Relaxed structures from a DFT study of N2 adsorbed on fluorinated anatase TiO2(101), with 5.2 terminal F and 5.2 bridging F per nm²

They can include metastable forms and reference structures, such as a clean host or a free molecule. Learned potentials proposed many of the starting structures, and made any amorphous part.

A slab (F24N2O84Ti48), relaxed in r2SCAN+rVV10 with the first 42 atoms held:
158
Lattice="11.3252 0 0 0 10.2475 0 0 0 32" pbc="T T F"
F 3.767 3.546 5.002
F 7.538 3.544 5.002
F 11.314 3.545 5
F 1.879 8.669 5.002
F 5.65 8.667 5.001
F 9.429 8.669 5.001
F 3.764 1.224 6.089
F 7.542 1.224 6.09
F 11.317 1.224 6.089
F 1.877 6.347 6.089
F 5.652 6.347 6.089
F 9.429 6.348 6.089
Ti 3.766 3.128 6.697
Ti 7.542 3.128 6.697
Ti 11.317 3.127 6.695
Ti 1.878 8.25 6.697
Ti 5.652 8.25 6.696
Ti 9.428 8.251 6.696
O 1.878 3.411 6.979
O 5.653 3.412 6.982
O 9.428 3.411 6.98
O 3.765 8.535 6.982
O 7.541 8.535 6.98
O 11.316 8.536 6.98
O 3.765 4.921 7.495
O 7.541 4.921 7.494
O 11.316 4.92 7.494
O 1.878 10.044 7.495
O 5.653 10.044 7.493
O 9.428 10.045 7.494
Ti 3.766 0.142 7.724
Ti 7.541 0.141 7.724
Ti 11.317 0.142 7.724
Ti 1.879 5.265 7.725
Ti 5.654 5.265 7.725
Ti 9.43 5.266 7.725
O 3.767 1.957 8.402
O 7.542 1.957 8.403
O 11.316 1.958 8.403
O 1.879 7.081 8.402
O 5.655 7.081 8.403
O 9.43 7.081 8.403
O 1.878 4.925 9.568
O 5.654 4.925 9.568
O 9.429 4.925 9.568
O 3.766 10.049 9.567
O 7.541 10.048 9.568
O 11.316 10.049 9.567
Ti 3.766 1.676 10.265
Ti 7.541 1.676 10.264
Ti 11.316 1.676 10.264
Ti 1.879 6.8 10.265
Ti 5.654 6.8 10.265
Ti 9.429 6.8 10.265
O 1.879 2.019 10.468
O 5.654 2.019 10.468
O 9.429 2.019 10.469
O 3.766 7.143 10.468
O 7.542 7.143 10.469
O 11.316 7.143 10.469
O 3.766 3.509 11.025
O 7.541 3.509 11.025
O 11.316 3.509 11.025
O 1.879 8.633 11.024
O 5.654 8.632 11.025
O 9.429 8.632 11.025
Ti 1.879 3.855 11.222
Ti 5.654 3.855 11.222
Ti 9.429 3.854 11.222
Ti 3.767 8.979 11.221
Ti 7.542 8.979 11.222
Ti 11.316 8.979 11.222
O 3.766 0.589 11.906
O 7.542 0.589 11.907
O 11.316 0.589 11.907
O 1.879 5.713 11.907
O 5.654 5.713 11.907
O 9.429 5.712 11.907
O 1.878 3.555 13.095
O 5.654 3.555 13.095
O 9.429 3.554 13.096
O 3.766 8.679 13.094
O 7.541 8.679 13.095
O 11.317 8.679 13.095
Ti 3.766 0.287 13.774
Ti 7.541 0.286 13.774
Ti 11.316 0.286 13.774
Ti 1.879 5.41 13.775
Ti 5.654 5.41 13.775
Ti 9.429 5.409 13.775
O 1.878 0.634 13.977
O 5.654 0.634 13.977
O 9.429 0.635 13.977
O 3.766 5.759 13.976
O 7.542 5.757 13.977
O 11.316 5.757 13.977
O 3.766 2.121 14.538
O 7.542 2.122 14.539
O 11.316 2.122 14.539
O 1.878 7.245 14.54
O 5.655 7.245 14.539
O 9.429 7.246 14.533
Ti 1.878 2.459 14.748
Ti 5.654 2.459 14.749
Ti 3.767 7.584 14.747
Ti 7.542 7.582 14.75
Ti 11.315 7.582 14.749
Ti 9.429 2.459 14.75
O 1.879 4.346 15.43
O 5.653 4.346 15.43
O 9.429 4.347 15.432
O 3.766 9.471 15.427
O 7.544 9.47 15.431
O 11.314 9.47 15.43
O 1.878 2.191 16.609
O 5.654 2.191 16.609
O 9.428 2.19 16.612
O 3.767 7.316 16.608
O 7.551 7.312 16.609
O 11.307 7.312 16.609
Ti 1.879 4.035 17.261
Ti 5.654 4.035 17.261
Ti 9.428 4.032 17.264
Ti 3.766 9.159 17.259
Ti 7.54 9.154 17.261
Ti 11.317 9.156 17.261
O 3.767 4.364 17.513
O 7.542 4.367 17.513
O 11.316 4.367 17.513
O 1.88 9.494 17.504
O 5.653 9.494 17.504
O 9.428 9.478 17.528
O 3.766 0.756 18.034
O 7.543 0.753 18.03
O 11.314 0.753 18.029
O 1.88 5.879 18.024
O 5.653 5.879 18.025
O 9.429 5.878 18.048
Ti 1.878 1.035 18.324
Ti 5.654 1.035 18.325
Ti 9.428 1.032 18.329
Ti 3.767 6.159 18.323
Ti 7.542 6.157 18.336
Ti 11.317 6.157 18.331
F 1.876 2.938 18.907
F 5.657 2.939 18.907
F 9.429 2.936 18.91
F 0.033 8.06 18.906
F 3.766 8.064 18.905
F 7.498 8.059 18.906
F 1.872 0.608 20.017
F 5.659 0.609 20.018
F 9.43 0.614 20.026
F 0.014 5.725 20.023
F 3.766 5.739 20.018
F 7.518 5.718 20.024
N 9.469 7.885 21.176
N 9.67 8.252 22.185

A slab (F24N2O84Ti48), relaxed in r2SCAN+rVV10 with the first 42 atoms held:
158
Lattice="11.3252 0 0 0 10.2475 0 0 0 32" pbc="T T F"
F 3.767 3.546 5.002
F 7.538 3.544 5.002
F 11.314 3.545 5
F 1.879 8.669 5.002
F 5.65 8.667 5.001
F 9.429 8.669 5.001
F 3.764 1.224 6.089
F 7.542 1.224 6.09
F 11.317 1.224 6.089
F 1.877 6.347 6.089
F 5.652 6.347 6.089
F 9.429 6.348 6.089
Ti 3.766 3.128 6.697
Ti 7.542 3.128 6.697
Ti 11.317 3.127 6.695
Ti 1.878 8.25 6.697
Ti 5.652 8.25 6.696
Ti 9.428 8.251 6.696
O 1.878 3.411 6.979
O 5.653 3.412 6.982
O 9.428 3.411 6.98
O 3.765 8.535 6.982
O 7.541 8.535 6.98
O 11.316 8.536 6.98
O 3.765 4.921 7.495
O 7.541 4.921 7.494
O 11.316 4.92 7.494
O 1.878 10.044 7.495
O 5.653 10.044 7.493
O 9.428 10.045 7.494
Ti 3.766 0.142 7.724
Ti 7.541 0.141 7.724
Ti 11.317 0.142 7.724
Ti 1.879 5.265 7.725
Ti 5.654 5.265 7.725
Ti 9.43 5.266 7.725
O 3.767 1.957 8.402
O 7.542 1.957 8.403
O 11.316 1.958 8.403
O 1.879 7.081 8.402
O 5.655 7.081 8.403
O 9.43 7.081 8.403
O 1.878 4.925 9.568
O 5.654 4.925 9.568
O 9.429 4.925 9.568
O 3.766 10.049 9.567
O 7.541 10.048 9.567
O 11.316 10.049 9.567
Ti 3.766 1.676 10.264
Ti 7.541 1.676 10.264
Ti 11.316 1.676 10.264
Ti 1.879 6.8 10.265
Ti 5.654 6.8 10.265
Ti 9.429 6.8 10.265
O 1.879 2.019 10.468
O 5.654 2.019 10.468
O 9.429 2.019 10.468
O 3.766 7.143 10.467
O 7.542 7.143 10.469
O 11.316 7.143 10.468
O 3.766 3.509 11.025
O 7.541 3.509 11.025
O 11.316 3.509 11.025
O 1.879 8.633 11.024
O 5.654 8.632 11.025
O 9.429 8.632 11.025
Ti 1.879 3.855 11.222
Ti 5.654 3.855 11.222
Ti 9.429 3.854 11.222
Ti 3.766 8.979 11.22
Ti 7.542 8.979 11.222
Ti 11.316 8.979 11.222
O 3.766 0.589 11.906
O 7.542 0.589 11.907
O 11.316 0.589 11.907
O 1.879 5.713 11.907
O 5.654 5.713 11.907
O 9.429 5.712 11.907
O 1.879 3.555 13.095
O 5.654 3.555 13.095
O 9.429 3.554 13.096
O 3.766 8.679 13.093
O 7.541 8.679 13.095
O 11.317 8.679 13.095
Ti 3.766 0.287 13.774
Ti 7.542 0.286 13.774
Ti 11.316 0.286 13.774
Ti 1.878 5.41 13.774
Ti 5.654 5.41 13.775
Ti 9.429 5.409 13.775
O 1.878 0.634 13.976
O 5.654 0.634 13.976
O 9.429 0.635 13.977
O 3.766 5.759 13.976
O 7.541 5.757 13.977
O 11.316 5.757 13.977
O 3.766 2.121 14.537
O 7.542 2.122 14.539
O 11.316 2.122 14.539
O 1.878 7.245 14.539
O 5.655 7.245 14.539
O 9.429 7.246 14.532
Ti 1.878 2.459 14.748
Ti 5.654 2.459 14.748
Ti 9.429 2.46 14.75
Ti 3.766 7.584 14.746
Ti 7.542 7.582 14.749
Ti 11.315 7.582 14.749
O 1.879 4.347 15.429
O 5.653 4.347 15.429
O 9.429 4.347 15.432
O 3.766 9.471 15.427
O 7.544 9.47 15.43
O 11.314 9.47 15.43
O 1.878 2.191 16.609
O 5.654 2.191 16.609
O 9.429 2.191 16.612
O 3.766 7.316 16.608
O 7.551 7.312 16.609
O 11.307 7.312 16.608
Ti 1.878 4.035 17.261
Ti 5.654 4.035 17.261
Ti 9.429 4.033 17.264
Ti 3.766 9.159 17.259
Ti 7.541 9.155 17.261
Ti 11.317 9.155 17.261
O 3.766 4.364 17.513
O 7.542 4.367 17.513
O 11.315 4.367 17.513
O 1.88 9.495 17.503
O 5.653 9.495 17.503
O 9.429 9.478 17.527
O 3.766 0.757 18.034
O 7.544 0.753 18.029
O 11.314 0.753 18.029
O 1.88 5.88 18.024
O 5.653 5.879 18.024
O 9.429 5.878 18.048
Ti 1.878 1.035 18.324
Ti 5.654 1.035 18.324
Ti 9.429 1.032 18.329
Ti 3.766 6.16 18.323
Ti 7.541 6.158 18.333
Ti 11.317 6.158 18.333
F 1.876 2.939 18.907
F 5.656 2.939 18.907
F 9.429 2.937 18.91
F 0.035 8.06 18.905
F 3.766 8.065 18.905
F 7.498 8.06 18.906
F 1.873 0.609 20.017
F 5.66 0.609 20.017
F 9.429 0.614 20.025
F 0.014 5.722 20.023
F 3.766 5.74 20.017
F 7.518 5.722 20.023
N 9.429 7.89 21.172
N 9.429 8.265 22.198

A slab (F24N2O84Ti48), relaxed in r2SCAN+rVV10 with the first 42 atoms held:
158
Lattice="11.3252 0 0 0 10.2475 0 0 0 32" pbc="T T F"
F 3.767 3.546 5.002
F 7.538 3.544 5.002
F 11.314 3.545 5
F 1.879 8.669 5.002
F 5.65 8.667 5.001
F 9.429 8.669 5.001
F 3.764 1.224 6.089
F 7.542 1.224 6.09
F 11.317 1.224 6.089
F 1.877 6.347 6.089
F 5.652 6.347 6.089
F 9.429 6.348 6.089
Ti 3.766 3.128 6.697
Ti 7.542 3.128 6.697
Ti 11.317 3.127 6.695
Ti 1.878 8.25 6.697
Ti 5.652 8.25 6.696
Ti 9.428 8.251 6.696
O 1.878 3.411 6.979
O 5.653 3.412 6.982
O 9.428 3.411 6.98
O 3.765 8.535 6.982
O 7.541 8.535 6.98
O 11.316 8.536 6.98
O 3.765 4.921 7.495
O 7.541 4.921 7.494
O 11.316 4.92 7.494
O 1.878 10.044 7.495
O 5.653 10.044 7.493
O 9.428 10.045 7.494
Ti 3.766 0.142 7.724
Ti 7.541 0.141 7.724
Ti 11.317 0.142 7.724
Ti 1.879 5.265 7.725
Ti 5.654 5.265 7.725
Ti 9.43 5.266 7.725
O 3.767 1.957 8.402
O 7.542 1.957 8.403
O 11.316 1.958 8.403
O 1.879 7.081 8.402
O 5.655 7.081 8.403
O 9.43 7.081 8.403
O 1.878 4.925 9.568
O 5.653 4.925 9.568
O 9.429 4.925 9.568
O 3.766 10.049 9.568
O 7.54 10.048 9.568
O 11.316 10.049 9.567
Ti 3.766 1.676 10.264
Ti 7.541 1.676 10.264
Ti 11.316 1.677 10.264
Ti 1.879 6.8 10.265
Ti 5.654 6.8 10.265
Ti 9.429 6.8 10.265
O 1.879 2.019 10.468
O 5.654 2.019 10.468
O 9.429 2.019 10.469
O 3.766 7.143 10.468
O 7.541 7.143 10.469
O 11.316 7.143 10.468
O 3.766 3.509 11.025
O 7.541 3.509 11.025
O 11.316 3.509 11.025
O 1.879 8.633 11.024
O 5.654 8.632 11.026
O 9.429 8.633 11.024
Ti 1.879 3.855 11.222
Ti 5.654 3.855 11.222
Ti 9.429 3.855 11.222
Ti 3.766 8.979 11.222
Ti 7.541 8.979 11.222
Ti 11.316 8.979 11.221
O 3.767 0.589 11.907
O 7.541 0.589 11.907
O 11.317 0.589 11.906
O 1.879 5.713 11.907
O 5.654 5.712 11.907
O 9.429 5.713 11.907
O 1.879 3.555 13.095
O 5.654 3.554 13.096
O 9.428 3.555 13.095
O 3.765 8.68 13.095
O 7.542 8.679 13.095
O 11.316 8.679 13.094
Ti 3.766 0.286 13.774
Ti 7.541 0.286 13.774
Ti 11.316 0.287 13.774
Ti 1.879 5.41 13.775
Ti 5.654 5.409 13.775
Ti 9.429 5.41 13.775
O 1.879 0.634 13.977
O 5.654 0.635 13.977
O 9.428 0.634 13.977
O 3.766 5.757 13.977
O 7.541 5.757 13.977
O 11.316 5.759 13.976
O 3.767 2.122 14.539
O 7.541 2.122 14.539
O 11.316 2.122 14.538
O 1.879 7.245 14.539
O 5.654 7.246 14.533
O 9.428 7.245 14.539
Ti 1.879 2.459 14.749
Ti 9.428 2.459 14.749
Ti 3.767 7.582 14.749
Ti 7.54 7.582 14.75
Ti 11.316 7.584 14.747
Ti 5.654 2.46 14.75
O 1.878 4.347 15.43
O 5.654 4.347 15.432
O 9.429 4.347 15.43
O 3.769 9.47 15.431
O 7.539 9.47 15.431
O 11.316 9.471 15.427
O 1.879 2.191 16.609
O 5.654 2.191 16.612
O 9.428 2.191 16.609
O 3.775 7.312 16.609
O 7.532 7.312 16.609
O 11.316 7.316 16.608
Ti 1.879 4.035 17.261
Ti 5.654 4.032 17.264
Ti 9.428 4.035 17.261
Ti 3.765 9.155 17.261
Ti 7.542 9.155 17.261
Ti 11.316 9.159 17.259
O 3.767 4.367 17.513
O 7.54 4.367 17.513
O 11.316 4.364 17.513
O 1.878 9.494 17.504
O 5.654 9.478 17.527
O 9.43 9.495 17.504
O 3.768 0.753 18.03
O 7.539 0.753 18.03
O 11.316 0.756 18.034
O 1.878 5.879 18.024
O 5.654 5.878 18.048
O 9.43 5.88 18.025
Ti 1.879 1.035 18.325
Ti 5.654 1.032 18.329
Ti 9.428 1.035 18.324
Ti 3.766 6.157 18.333
Ti 7.541 6.158 18.335
Ti 11.316 6.16 18.323
F 1.881 2.939 18.907
F 5.653 2.936 18.91
F 9.426 2.939 18.907
F 3.724 8.06 18.906
F 7.584 8.06 18.906
F 11.316 8.065 18.905
F 1.885 0.608 20.018
F 5.654 0.613 20.026
F 9.424 0.609 20.017
F 3.743 5.723 20.023
F 7.565 5.721 20.024
F 11.316 5.74 20.017
N 5.635 7.886 21.179
N 5.539 8.25 22.204
